Calculations on rhombohedral NaLuPo2 (#166) with vdW-DF-C09 yield a formation energy per atom of -1.01 eV/atom.